{"compound": "CH3C(CH2)CH3 adsorbed on Mo(321)", "method": "detailed balance with unit sticking on optB88-vdW//rev-vdW-DF2", "remark": "the same calculation in rev-vdW-DF2 missed its lab check on binding energies", "log10 of the desorption rate constant in s⁻¹ at 200 °C": -0.6, "log10 of the desorption rate constant in s⁻¹ at 300 °C": 2.4, "log10 of the desorption rate constant in s⁻¹ at 400 °C": 4.5}
{"compound": "I atom adsorbed on the Ru(0001) surface", "method": "detailed balance with unit sticking on RPBE//rev-vdW-DF2", "remark": "the same calculation in rev-vdW-DF2 missed its lab check on binding energies", "log10 of the desorption rate constant in s⁻¹ at 200 °C": -17.0, "log10 of the desorption rate constant in s⁻¹ at 300 °C": -11.6, "log10 of the desorption rate constant in s⁻¹ at 400 °C": -7.8}
{"compound": "adsorbed MoO2Cl on silicon-terminated MoSi2(10-11) (hexagonal polymorph)", "method": "detailed balance with unit sticking on optB88-vdW//rev-vdW-DF2", "remark": "the same calculation in rev-vdW-DF2 missed its lab check on binding energies", "log10 of the desorption rate constant in s⁻¹ at 200 °C": -31.0, "log10 of the desorption rate constant in s⁻¹ at 300 °C": -22.3, "log10 of the desorption rate constant in s⁻¹ at 400 °C": -16.2}